[HSE06] baddeleyite-type HfO2, Ag interstitial (Ag_i), total spin moment of 1 μB in the 0 charge state and 0 μB in the -1 charge state (remark: one charge is never the lowest (negative U)): total mass-weighted distortion ΔQ (0/-1) = 5.66 amu^½ Å, maximum ionic displacement between the 0 and -1 charge states = 0.61 Å
[r2SCAN] wurtzite GaN in P6_3mc, Rh-on-Ga substitution (RhGa), total spin moment of 1 μB in the +1 charge state and 2 μB in the 0 charge state: total mass-weighted distortion ΔQ (+1/0) = 1.41 amu^½ Å, maximum ionic displacement between the +1 and 0 charge states = 0.14 Å